{"formula": "B₈N₃P₄As", "sg": "Pmm2, No. 25", "xc": "CAM-B3LYP", "calculated largest spacing between adjacent energy levels near the Fermi level [eV]": 4.337, "calculated gap between the highest occupied and lowest unoccupied levels [eV]": 4.337}
{"formula": "GaB₄P₄Sb", "sg": "I4̄, No. 82", "xc": "AM05", "calculated largest spacing between adjacent energy levels near the Fermi level [eV]": 0.970, "calculated gap between the highest occupied and lowest unoccupied levels [eV]": 0.970}